Simulation summary

TaNbMn2Ni4 (space group P4/nmm), 2 + 2 superlattice | r2SCAN | density of electronic states g(E) within roughly 0.4 eV on either side of the Fermi level 0.659 states/eV per atom | spin polarisation of the electronic states near the Fermi level -48.09 % | largest local spin magnetic moment μ_spin 3.040 μ_B